Formula; Space group; Theory; Remark; In2GaPBi2–In2AlPBi2 mixing energy (I-4m2 endmembers as reference) [meV per atom]
In4AlGaP2Bi4; C222; LAK; doubtful: it includes the strain energy of another functional's geometry; 0.541